DFT results

| crystal | space group | system | theory | remark | isotropic ²⁷Al HFCC [MHz] | axial hyperfine coupling constant b of ²⁷Al with A∥ = a + 2b [MHz] |
|---|---|---|---|---|---|---|
| alpha-Al2O3 | R-3c | In on Al's site, charge +1, spin 1/2, about C1 symmetry, nucleus: Al with 6 O at 1.85 to 1.97 Å, 3.23 Å from the atom with the most spin | DD-PBE0 on HSE06 geometries | the isotropic part lacks core polarization | -7.16 | 0.60 |
| wurtzite aluminum nitride | #186 | H(i)–Va(Al), charge -1, spin 1/2, about Cs symmetry, nucleus: Al with 4 N at 1.89 to 1.91 Å, 2.8 Å from the atom with the most spin | PBEsol on HSE06 geometries | the isotropic part lacks core polarization | 5.44 | 0.43 |